## Fe7Ge in Fm-3m, cubic
r²SCAN results
magnetic moment: 2.36 μB/atom

## MoO6Sr2V in I4/m, tetragonal
r²SCAN+U results
magnetic moment: 0.00 μB/atom

## Nb2Os3Ti in P2/m, monoclinic
r²SCAN results
magnetic moment: 0.00 μB/atom

## Co3Fe4 in R-3m, rhombohedral
r²SCAN results
magnetic moment: 2.39 μB/atom

## TaCl in P63/m
r²SCAN+rVV10 results
magnetic moment: 0.00 μB/atom

## KO2Rb in Imm2, orthorhombic
r²SCAN results
magnetic moment: 0.00 μB/atom

## LaMoN3 in R3c, rhombohedral
r²SCANh results
magnetic moment: 0.00 μB/atom

## calcium antimonide in P-3m1, trigonal
r²SCAN+rVV10 results
magnetic moment: 0.00 μB/atom

## AuInYb in P-62m, hexagonal
r²SCAN results
magnetic moment: 0.00 μB/atom

## Bi2VO5 in I4mm
r²SCAN+U+rVV10 results
magnetic moment: 0.00 μB/atom

## CrI3Rb in P-1, triclinic
r²SCAN+U+rVV10 results
magnetic moment: 0.00 μB/atom

## Au2CsF7 in Ccce, orthorhombic
r²SCAN results
magnetic moment: 0.00 μB/atom

## B4PtU in Cmmm, orthorhombic
r²SCAN results
magnetic moment: 0.00 μB/atom

## Ca2FeP2 in Ibam, orthorhombic
r²SCAN results
magnetic moment: 0.00 μB/atom

## Na2O6TiU in P21/c, monoclinic
r²SCAN results
magnetic moment: 0.00 μB/atom

## B4CrNb in P6/mmm, hexagonal
r²SCAN results
magnetic moment: 0.00 μB/atom

## Ti2VF9 in P2/m
r²SCAN+U results
magnetic moment: 0.00 μB/atom

## Y5Mn2O12 in C2/m
GGA-PBE results
magnetic moment: 0.26 μB/atom

## Br3FeK in Pnma, orthorhombic
r²SCAN+U+rVV10 results
magnetic moment: 0.00 μB/atom

## 1T-NbS2 in P-3m1
r²SCAN+rVV10 results
magnetic moment: 0.00 μB/atom

## Cu3PtTm2 in R-3m, rhombohedral
r²SCAN results
remark: 4f moments left out
magnetic moment: 0.00 μB/atom

## monoclinic aluminum niobate in C2/m, monoclinic
GGA-PBE results
magnetic moment: 0.00 μB/atom

## BaBi2O6 in P-31m, trigonal
GGA-PBE results
magnetic moment: 0.00 μB/atom

## CdNaP in F-43m, cubic
r²SCAN results
magnetic moment: 0.00 μB/atom